Calculated properties

| formula | symmetry | method | result |
|---|---|---|---|
| GaO$_3$Sc | No. 146 | GGA-PBEsol | formation energy per atom -2.67 eV/atom |
| antifluorite GeMg$_2$ | No. 225 | GGA-PBE | volume 22.1 Å³/atom |